Crystal & Symmetry & Method & Result & experiment \\
\hline
Na₂RuZnH₆ & Fm3̄m & r2SCAN meta-GGA & density 4.06 g/cm³; cohesive energy 2.58 eV/atom & - \\
ThRh₂Ge₂ & I4/mmm & r2SCAN+rVV10 & density 10.80 g/cm³; energy above competing phases 21 meV/atom; cohesive energy 6.17 eV/atom; states at Fermi level 0.62 per eV per atom & - \\
fluorite-type uranium dinitride & - & r2SCAN+rVV10 & density 12.20 g/cm³; cohesive energy 6.82 eV/atom & density 11.73 g/cm³ (cubic, theoretical density) \\
Ruddlesden-Popper SrSm₂Al₂O₇ & - & r2SCAN meta-GGA & density 6.71 g/cm³; energy above competing phases -18 meV/atom & - \\
ordered K₀.₅Na₀.₅BiO₃ & R3 & r2SCAN meta-GGA & density 6.85 g/cm³; cohesive energy 3.56 eV/atom & - \\
LiErO₂ & P2₁/c & r2SCAN meta-GGA & density 6.87 g/cm³; energy above competing phases 13 meV/atom & - \\
SrNi₂B₂ & I4/mmm & r2SCAN meta-GGA & density 5.47 g/cm³; cohesive energy 4.94 eV/atom; states at Fermi level 0.58 per eV per atom & - \\
Sr₄ScAl₃O₁₀ & Pnc2 & r2SCAN meta-GGA & density 4.49 g/cm³; energy above competing phases 38 meV/atom; cohesive energy 6.10 eV/atom & - \\
AcPd₂B & Cmcm & r2SCAN meta-GGA & density 9.01 g/cm³; energy above competing phases 274 meV/atom; cohesive energy 4.95 eV/atom; states at Fermi level 0.53 per eV per atom & - \\
AlF3 & Pm-3m & r2SCAN+rVV10 & density 3.02 g/cm³; energy above competing phases 18 meV/atom; cohesive energy 5.49 eV/atom & AlF3 (R-3c): density 3.2 g/cm³, cohesive energy 2067.5 kJ/mol (298.15 K, enthalpy of atomisation at 298 K) \\
Dy2Tm3Pd2Tl & I-42m & r2SCAN meta-GGA & density 10.38 g/cm³; energy above competing phases 19 meV/atom; states at Fermi level 0.91 per eV per atom & - \\
β-brass (CuZn) & Pm-3m & r2SCAN meta-GGA & density 8.61 g/cm³; energy above competing phases 2 meV/atom; cohesive energy 2.79 eV/atom; states at Fermi level 0.23 per eV per atom & density 8.32 g/cm³ (zhanghengite, calculated from X-ray cell) \\